Computed values

formula	case	functional	remark	quadrupole coupling C_Q of ¹¹⁵In [MHz]
amorphous InGaZnO4 cooled from the melt at 3 K/ps	In atom (bonded to 6 O at 2.10 to 2.52 Å), quenched sample no. 4, free of defects	LAK on r2SCAN geometries	such values missed their lab check, which had only other elements; a learned potential made the glass	230